Simulation summary

formula	space group	method	remark	enthalpy of formation [eV/atom]
CdSnO3	R3m	DFT (PBE)	doubtful: it includes the strain energy of another functional's geometry	-1.08
ZrTiGe2	P-6m2	DFT (r2SCAN)	doubtful: it includes the strain energy of another functional's geometry	-0.69
Co4HfNbSi4	Cmmm	RPBE	-	-0.60
SnSi4C5	P3m1	DFT (PBEsol)	-	0.05
Ge2Sc2Te5	P-3m1	r2SCAN+rVV10	-	-0.77
SrNb2C2	P2/m	SevenNet-l3i5 (machine-learned potential)	-	0.12
WSiGe2	P-4m2	DFT (r2SCAN)	-	0.94
GeSi4C4Sn	R3m	DFT-LDA	doubtful: it includes the strain energy of another functional's geometry	-0.05
Li2AuCl3	P-3m1	DFT (PBE)	doubtful: it includes the strain energy of another functional's geometry	-1.13
Ti4C3N	R-3m	DFT (PBE)	-	-1.22
HoMnAl3Si	Pmma	DFT (PBE)	-	-0.42
InGaSe3	P63/mmc	DFT (r2SCAN)	-	-0.51
Pb2HfSnO6	P4/mmm	SevenNet-0 (machine-learned potential)	-	-2.00
Ag2NiV3O10	Pm	PBE+U	-	-1.71
Ge2HfZrO6	P4/mmm	LAK	doubtful: it includes the strain energy of another functional's geometry	-2.31
PbHfH6	C2/m	DFT-LDA	-	-0.07